We ran B3LYP-D4/C-PCM with no outer waters on aqueous [WO2(C6H5O)(OH)(H2O)2] (distorted octahedral, singlet, ligand bound by 1 phenolic O; ligand, in any protonation state: phenolate) and found that its bond length from W to the ligand's phenolic O is 1.941 Å, its W–O(oxo) bond distance is 1.739 Å, its bond length R(W–OH) is 1.937 Å, its shortest W–O(aqua) bond length is 2.337 Å and its max. tungsten–water bond length r(W–Ow) is 2.355 Å.